Compound	Space group	Theory	Remark	Enthalpy of formation [eV per atom]
AgNi8CuSn2	P3m1	DFT (LDA)	doubtful: it includes the strain energy of another functional's geometry	0.06
Sc$_{3}$Ni$_{2}$Si$_{4}$	C2/m	SevenNet-l3i5 (machine-learned potential)	-	-0.85